Compound & Symmetry & Functional & Result \\
\hline
K3Sr2IrO6 & C2/m & DFT (r2SCAN) & average net Bader charge per K atom 0.81 e; average net Bader charge per Sr atom 1.56 e; average net Bader charge per Ir atom 1.92 e; average net Bader charge per O atom -1.25 e \\
GdHPo & P-6m2, No. 187 & DFT (r2SCAN) & average net Bader charge per Gd atom 1.69 e; average net Bader charge per H atom -0.64 e; average net Bader charge per Po atom -1.05 e \\